Simulation summary

gaseous NiC6H5O, the monomer of Ni2(C5H5)2(CO)2, from the crystal with space group P-1, 4 formula units per primitive cell, an ordered model of a disordered crystal | rev-vdW-DF2 | permanent dipole moment 1.93 D
gas-phase ligand-exchange reaction PtCl2(CO)2 + SiH2Cl2 → PtHCl(CO)2 + SiHCl3 | PW6B95-D3(BJ)//ωB97X-D3(BJ) (remark: not checked against measurements) | ΔH_rxn at 298 K -68.6 kJ mol⁻¹
Ga-Zn-O in the amorphous phase (Ga:Zn at. ratio 5:1), O atom (neighbours Ga at 1.87 Å (which has 3 O), Ga at 1.88 Å (5 O), Ga at 1.95 Å (5 O); 2.82 Å from the defect) at an O vacancy holding one H (charge 0; as H on metal; the missing O was bonded to 3 Ga; nearest metals Ga at 1.7 Å, Ga at 1.8 Å, Ga at 2.0 Å, Ga at 3.2 Å and Ga at 3.5 Å) | LAK on r2SCAN geometries (remark: not checked against measurements; a learned potential made the glass; this form is never the stable one in HSE06) | ¹⁷O isotropic hyperfine coupling constant -78.7 MHz | smallest-magnitude principal value of the ¹⁷O hyperfine tensor -71.0 MHz | ¹⁷O hyperfine tensor eigenvalue of second-largest magnitude -71.1 MHz | principal ¹⁷O hyperfine coupling constant of largest magnitude -93.8 MHz
the gas-phase reaction GeMe3(NEtMe) → GeMe2(NEtMe) + Me | a collision-limit estimate on PBE0-D3(BJ) (remark: not checked against measurements) | log10 of the upper limit to the high-pressure-limit rate constant (s⁻¹) at 200 °C -15.7 | log10 of the upper limit to the high-pressure-limit rate constant (s⁻¹) at 300 °C -9.8 | log10 of the upper limit to the high-pressure-limit rate constant (s⁻¹) at 400 °C -5.6